{"formula": "MgHg4Te5", "sg": "Cm", "case": "Sb substituting for Te (site 5 of 5), 1 in 15", "xc": "hybrid DFT (HSE06)", "theoretical widest gap near the Fermi level [eV]": 0.444, "theoretical gap between filled and empty levels [eV]": 0.000}
{"formula": "ordered Mg0.375Zn0.625S0.625Te0.375", "sg": "P3m1, no. 156", "case": "Sb on the Zn site (site 5 of 5), 1 in 15", "xc": "hybrid DFT (HSE06)", "theoretical widest gap near the Fermi level [eV]": 0.872, "net spin moment of the cell [μB]": 1, "largest spin moment on one atom [μB]": 0.416}
{"formula": "silver pyrotungstate", "sg": "P-1, no. 2", "case": "Pb on the Ag site (site 1 of 2), 1 in 8", "xc": "SCAN+rVV10", "theoretical widest gap near the Fermi level [eV]": 1.660, "theoretical gap between filled and empty levels [eV]": 0.000}
{"formula": "KGaSe2", "sg": "C2/c, no. 15", "case": "S on the Se site, 1 in 16", "xc": "DFT (LDA)", "theoretical widest gap near the Fermi level [eV]": 2.154, "theoretical gap between filled and empty levels [eV]": 2.154}
{"formula": "Cd6SSe5", "sg": "P31m, no. 157", "xc": "HISS+SOC", "theoretical widest gap near the Fermi level [eV]": 1.928, "theoretical gap between filled and empty levels [eV]": 1.928}
{"formula": "disodium trithiocarbonate", "sg": "C2/c, no. 15", "xc": "optPBE-vdW", "theoretical widest gap near the Fermi level [eV]": 1.217, "theoretical gap between filled and empty levels [eV]": 1.217}
{"formula": "CrNiF6", "sg": "R-3, no. 148", "xc": "N12-SX", "remark": "doubtful", "theoretical widest gap near the Fermi level [eV]": 2.555}
{"formula": "ordered Ga0.375Al0.625P0.625Sb0.375", "sg": "Pmm2, no. 25", "case": "Si on the Al site (site 2 of 5), 1 in 10", "xc": "hybrid DFT (HSE06)", "theoretical widest gap near the Fermi level [eV]": 0.737, "theoretical gap between filled and empty levels [eV]": 0.000}
{"formula": "2H-YCuO2", "sg": "P63/mmc", "case": "Li substituting for Cu, 1 in 8", "xc": "DD-PBE0", "theoretical widest gap near the Fermi level [eV]": 4.334, "theoretical gap between filled and empty levels [eV]": 4.334, "measured": "undoped YCuO2 (phase not stated): optical gap 3.5 eV"}
{"formula": "Al4B3As7", "sg": "Imm2, no. 44", "xc": "r²SCAN+D3(BJ)-ATM", "theoretical widest gap near the Fermi level [eV]": 1.007, "theoretical gap between filled and empty levels [eV]": 1.007}
{"formula": "CuAu-type copper indium disulfide", "case": "Ag on the Cu site, 25% Ag", "xc": "r²SCANh+SOC", "theoretical widest gap near the Fermi level [eV]": 1.002, "theoretical gap between filled and empty levels [eV]": 1.002, "measured": "undoped CuInS2 (chalcopyrite, I-42d): band gap 1.43 eV"}
{"formula": "Ga2Al4AsSb5", "sg": "Pmm2", "case": "neutral Al vacancy (site 2 of 3), 24-atom cell", "xc": "hybrid DFT (HSE06)", "theoretical widest gap near the Fermi level [eV]": 0.323, "theoretical gap between filled and empty levels [eV]": 0.000}
{"formula": "Sc2TiO5", "sg": "Cmc21, no. 36", "case": "Hf on the Sc site (site 1 of 2), 1 in 12", "xc": "hybrid DFT (HSE06)", "theoretical widest gap near the Fermi level [eV]": 3.734, "theoretical gap between filled and empty levels [eV]": 1.210, "net spin moment of the cell [μB]": 1, "largest spin moment on one atom [μB]": 0.688}
{"formula": "SnGeSi10", "sg": "Pmm2", "case": "P substituting for Si (site 8 of 10), 1 in 20", "xc": "OFR2", "theoretical widest gap near the Fermi level [eV]": 0.293, "theoretical gap between filled and empty levels [eV]": 0.000}
{"formula": "chalcopyrite cadmium tin diphosphide", "xc": "rev-vdW-DF2", "theoretical widest gap near the Fermi level [eV]": 0.286, "theoretical gap between filled and empty levels [eV]": 0.286, "measured": "band gap 1.17 eV (chalcopyrite)"}
{"formula": "LiF", "sg": "Fm-3m", "case": "neutral Li interstitial, 32-atom cell", "xc": "PBEsol+D3", "theoretical widest gap near the Fermi level [eV]": 7.529, "theoretical gap between filled and empty levels [eV]": 0.927, "measured": "undoped LiF (Fm-3m): band gap 13.7 eV (single crystal, direct)"}
{"formula": "Mg2Pb5S4Se3", "sg": "R3m, no. 160", "case": "neutral interstitial Se, 42-atom cell", "xc": "HSEsol", "theoretical widest gap near the Fermi level [eV]": 0.796, "theoretical gap between filled and empty levels [eV]": 0.796}
{"formula": "ordered Sc0.5In0.5N", "sg": "Pmma, no. 51", "case": "C on the N site (next to 5 In and 1 Sc), 1 in 16", "xc": "DFT (r2SCAN)", "theoretical widest gap near the Fermi level [eV]": 0.739, "theoretical gap between filled and empty levels [eV]": 0.000}
{"formula": "chalcopyrite zinc tin diphosphide", "sg": "I-42d, no. 122", "xc": "hybrid DFT (HSE06)", "theoretical widest gap near the Fermi level [eV]": 1.687, "theoretical gap between filled and empty levels [eV]": 1.687, "measured": "band gap 1.45 eV (chalcopyrite, 300 K, direct, undoped)"}
{"formula": "chalcopyrite magnesium germanium diarsenide", "case": "Se on the Ge site, 1 in 8", "xc": "evGW0@r²SCAN", "theoretical widest gap near the Fermi level [eV]": 0.668, "theoretical gap between filled and empty levels [eV]": 0.668}
{"formula": "ZnTa2N4", "sg": "I41/amd, no. 141", "xc": "DFT-PBEsol", "theoretical widest gap near the Fermi level [eV]": 0.212, "theoretical gap between filled and empty levels [eV]": 0.212}
{"formula": "ScGa2N3", "sg": "Cmc21", "case": "Hg substituting for Ga (site 2 of 2), 1 in 8", "xc": "vdW-DF3-opt1", "theoretical widest gap near the Fermi level [eV]": 1.653, "theoretical gap between filled and empty levels [eV]": 0.000}
{"formula": "Cs2PbSn2Te4", "sg": "C2/m, no. 12", "xc": "HSE12", "theoretical widest gap near the Fermi level [eV]": 1.232, "theoretical gap between filled and empty levels [eV]": 1.232}
{"formula": "NaH3Co2Mo2O10", "sg": "C2/m, no. 12", "case": "Cu on the Co site, 1 in 4", "xc": "hybrid DFT (HSE06)", "theoretical widest gap near the Fermi level [eV]": 3.200, "theoretical gap between filled and empty levels [eV]": 3.200, "net spin moment of the cell [μB]": 10, "largest spin moment on one atom [μB]": 2.724}
{"formula": "Ag2CdSiS2Se2", "sg": "C2, no. 5", "xc": "DFT-PBEsol", "theoretical widest gap near the Fermi level [eV]": 0.626, "theoretical gap between filled and empty levels [eV]": 0.626}
{"formula": "wurtzite ZnS", "sg": "P63mc", "case": "Ag substituting for Zn, 1 in 18", "xc": "DFT (LDA)", "theoretical widest gap near the Fermi level [eV]": 1.972, "theoretical gap between filled and empty levels [eV]": 0.000, "measured": "undoped ZnS (2H, P63mc): band gap 3.91 eV (2 K, gap at Gamma)"}
{"formula": "B4PAs2Sb", "sg": "R3m, no. 160", "case": "neutral As vacancy (site 1 of 2), 32-atom cell", "xc": "HSEsol", "remark": "doubtful: the cell, or its vacuum, may be too small for this result", "theoretical widest gap near the Fermi level [eV]": 1.355, "theoretical gap between filled and empty levels [eV]": 1.355, "largest spin moment on one atom [μB]": 0.341}
{"formula": "Mo3Te4", "sg": "R-3", "case": "I substituting for Te (3-fold site), 1 in 16", "xc": "DFT (r2SCAN)", "theoretical widest gap near the Fermi level [eV]": 0.918, "theoretical gap between filled and empty levels [eV]": 0.000, "measured": "undoped Mo3Te4 (hR15, R-3): band gap 0 eV (a metal, no gap)"}
{"formula": "Na2ScTlCl6", "sg": "R3, no. 146", "case": "neutral interstitial Cl, 40-atom cell", "xc": "hybrid DFT (HSE06)", "theoretical widest gap near the Fermi level [eV]": 2.992, "theoretical gap between filled and empty levels [eV]": 1.020, "net spin moment of the cell [μB]": 1, "largest spin moment on one atom [μB]": 0.285}
{"formula": "ferroelectric lithium metaniobate", "sg": "R3c, no. 161", "case": "neutral Li on the Nb site, 40-atom cell", "xc": "DFT-PBEsol", "theoretical widest gap near the Fermi level [eV]": 2.687, "theoretical gap between filled and empty levels [eV]": 0.000, "measured": "undoped LiNbO3 (R3c): optical gap 3.7 eV (298 K)"}
{"formula": "ScAlN2", "sg": "P4mm", "xc": "SCAN+rVV10", "theoretical widest gap near the Fermi level [eV]": 0.640, "theoretical gap between filled and empty levels [eV]": 0.640}
{"formula": "LuCd8S9", "sg": "Cm, no. 8", "case": "middle pair", "xc": "DFT (r2SCAN)", "theoretical widest gap near the Fermi level [eV]": 1.870, "theoretical gap between filled and empty levels [eV]": 0.000}